## Bi3SbTe6 (Pm, no. 6)
r2SCAN+D4 results
enthalpy of mixing ΔH_mix from the R-3m end members Sb2Te3 and Bi2Te3: 1.653 meV per atom